First-principles data

Compound; Symmetry; Case; Method; Remark; Result
V₂SSeTe₂; R3m, no. 160; -; rVV10; -; formation energy -0.52 eV/atom
CrN; P-6m2, no. 187; -; DFT-PBEsol; -; theoretical band gap 0.00 eV
Pd2AuZn3; P4/mmm; at 10 GPa; DFT-PBEsol; -; density of states within about 0.2 eV of the Fermi level 0.257 states/eV per atom
PbB₂ZrS₅O; P1, no. 1; -; SevenNet-l3i5 (machine-learned potential); -; "shear modulus (Hill average) 14.35 GPa; Young's modulus (Hill average) 37.35 GPa; highest zone-centre vibration of the computed cell 1180 cm⁻¹; energy of mixing from PbB2ZrO6 and PbB2ZrS6 in the R-3 structure 15.66 meV/atom; Poisson's ratio (Hill average) 0.301; longitudinal speed of sound in a polycrystal 3.580 km/s"
ZrTiSnSe6; P3m1; +1.5% uniaxial strain along [0001]; TPSS; doubtful: the gap is so narrow that the bands may be crossed or inverted; theoretical band gap 0.10 eV
Cd₂Zn₄Se₄STe; P1, no. 1; -; DFT-PBEsol; doubtful; static dielectric constant 10.5
Ga₃PAs₂; I4/mmm, no. 139; -; hybrid DFT (HSE06); -; theoretical band gap 0.00 eV
In₃NAsSb; P3m1, no. 156; +0.5% uniaxial deformation along [1-100]; DFT-PBEsol; -; "density of states within about 0.2 eV of the Fermi level 0.187 states/eV per atom; resistivity times mean free path, ρλ (mean over directions) 64.94 10⁻¹⁶ Ω m²; energy relative to the unstrained cell 0.041 meV/atom; uniaxial stress, positive in tension 0.163 GPa"